DFT results

When Cs2RbK3H6 (C2/m) is calculated with r2SCAN+rVV10, the field gradient Vzz (Cs) is -7.48 ×10²¹ V/m², the field gradient's asymmetry (Cs) is 0.22, the quadrupole coupling size (Cs) is 0.621 MHz, the highest NQR line (Cs) is 0.132 MHz, the field gradient Vzz (Rb) is -3.18 ×10²¹ V/m² and the field gradient's asymmetry (Rb) is 0.53.

When TlFeScCl₆ (C2, no. 5) is calculated with r2SCAN+U+rVV10, the electron density of states mass is 7.4 m_e, the effective density of conduction states at 300 K is 5e+20 per cm³, the distance to the next conduction band of its spin is 0.03 eV, the hole density of states mass is 19 m_e, the effective density of valence states at 300 K is 2.1e+21 per cm³ and the distance to the next valence band of its spin is 0.37 eV.

When Ag4HgF12 (Immm) is calculated with r²SCAN, the computed band gap is 0.0 eV.

We ran r²SCAN on Ta4GaSi (P4/mcc) and found that its interband ε2 (0.5 eV) is 51, its interband ε2 (0.75 eV) is 29, its interband ε2 (1 eV) is 22, its interband ε2 (1.25 eV) is 23, its interband ε2 (1.5 eV) is 25 and its interband ε2 (2 eV) is 24.

We ran r²SCAN on Co₂RhAl₈ (Immm, no. 71) and found that its wavelength (dip in reflectance) is 600 nm and its reflectance (dip in reflectance) is 46 %.

When TlScSn₂Br₈ (P1̄, no. 2) is calculated with r2SCAN+rVV10, the field gradient Vzz (Sn) is -11.6 ×10²¹ V/m² and the field gradient's asymmetry (Sn) is 0.47.

When half-Heusler lanthanum platinum bismuthide is calculated with r2SCAN+rVV10, the reflectance (450 nm) is 28 %, the reflectance (550 nm) is 55 %, the reflectance (633 nm) is 59 % and the reflectance (650 nm) is 58 %.

When La2Rh5Cu2In (P4/mbm) is calculated with r²SCAN, the interband ε2 (3 eV) is 14 and the interband ε2 (5 eV) is 9.6.

When Cu2V2O7 (C2/m) is calculated with r²SCAN, the computed least direct gap is 1.53 eV.

When Y₂Pd₃AlSi₄ (P4̄m2, no. 115) is calculated with r²SCAN, the mean Bader basin volume (Y) is 15.1 Å³, the mean Bader basin volume (Pd) is 21.0 Å³, the mean Bader basin volume (Al) is 7.2 Å³ and the mean Bader basin volume (Si) is 17.7 Å³.

When Sc₁₂Co₆In (Im3̄, no. 204) is calculated with r²SCAN, the computed band gap is 0.0 eV.

We ran r²SCAN on Ca₃Mg₂Ag₇ (R3̄m, no. 166) and found that its interband ε2 (0.5 eV) is 131, its interband ε2 (0.75 eV) is 51, its interband ε2 (1 eV) is 23, its interband ε2 (1.25 eV) is 11, its interband ε2 (1.5 eV) is 6.5 and its interband ε2 (2 eV) is 4.3.

We ran r2SCAN + spin-orbit coupling on SrMn₂S₄ (Fdd2, no. 43) and found that its magnetic anisotropy constant is 0.60 MJ/m³ and its magnetic anisotropy energy is 0.29 meV per magnetic atom.

When YbMo6Se8 (R-3) is calculated with r²SCAN, the sizes of spin moments (with spin-orbit coupling, Yb) is 0.19 μB and the net spin moment (with spin-orbit coupling) is 0.18 μB per formula unit.

When BaPa₂O₆ (P3̄m1, no. 164) is calculated with r²SCAN, the mean electron mass is 11.00 m_e.

We ran r²SCAN on Tl₃Pb₄ (I4/mmm, no. 139) and found that its width of hyperbolic range is 0.00 eV and its mean interband ε2 from 800 to 2500 nm is 43.